Q: What does DFT-r2SCAN give for Cu2CdSiS4 (Ama2)?
A: The lattice constant a is 7.530 Å, the lattice constant b is 7.473 Å, the lattice constant c is 11.35 Å, the density is 4.117 g/cm³ and the mean distance to the nearest neighbour is 2.214 Å.
As measured, Cu2CdSiS4 (orthorhombic, Pmn21) has a density of 4.27 g/cm³ (X-ray density).

Q: What does DFT-r2SCAN give for monoclinic Ba₂LaIrO₆ (C2/m, #12)?
A: The lattice constant a is 10.48 Å, the lattice constant b is 6.036 Å, the lattice constant c is 6.113 Å, the density is 7.384 g/cm³, the mean distance to the nearest neighbour is 2.174 Å and the β of the conventional cell is 125.3 °.